{"formula": "TiSi₂O₆ in non-crystalline form", "case": "reaction Ti-O + NH3 → Ti-NH2 + H-O of one molecule with one Ti-O bond, at one 1.79 Å bond picked as typical, with the attacked Ti bonded to 5 O, and the leaving O to 2 Ti at an angle of 120° to the bond, at the transition state", "xc": "r2SCAN+rVV10", "remark": "a learned potential made the glass; the attacked bond doesn't fully break; a higher saddle may lie on the way", "Bader effective charge of the Ti being attacked [e]": 2.29, "Bader charge on the leaving O atom [e]": -1.22, "Bader charge of the nitrogen from the molecule [e]": -1.32, "Bader charge on the transferred H atom [e]": 0.64}